InScCa (space group P63/mmc) was studied in r2SCAN, where its states at the Fermi level equals 0.16 per eV per atom.
Within r2SCAN, Au8Ag6Pt (space group R-3) is found to have a states at the Fermi level of 0.27 per eV per atom.
Within r2SCAN, Pd13Fe (space group C2/m) is found to have a states at the Fermi level of 1.00 per eV per atom.
Within r2SCAN, Sc6BiS3 (space group P21/m) is found to have a states at the Fermi level of 0.54 per eV per atom.
Within r2SCAN, CuRh3Hf4 (space group I4/mmm) is found to have a states at the Fermi level of 0.70 per eV per atom.
Eu2RbCl6 (space group P-31m) was studied in r2SCAN+rVV10, where its states at the Fermi level equals 1.04 per eV per atom.
Within r2SCAN, CaCuZnAl (space group R3m) is found to have a states at the Fermi level of 0.38 per eV per atom.
ordered SrGe1.5Si0.5 (space group Fmmm) was studied in r2SCAN, where its states at the Fermi level equals 0.36 per eV per atom.
Within r2SCAN, AlY4Se2S (space group P2/m) is found to have a states at the Fermi level of 0.36 per eV per atom.
Within r2SCAN, SnAl2SrSi (space group P3m1) is found to have a states at the Fermi level of 0.16 per eV per atom.
Ni9Zr2Sc (space group R-3m) was studied in r2SCAN, where its states at the Fermi level equals 0.86 per eV per atom.
Within r2SCAN, Au5Pt3Ba16 (space group Cm) is found to have a states at the Fermi level of 0.54 per eV per atom.